DFT results

HgIn2UI6 [P1]
functional: r2SCAN+U
net magnetization: 0.00 μ_B/atom

Co2PdRhO6 [R3]
functional: hybrid DFT (HSE06)
calculated min. direct gap: 1.92 eV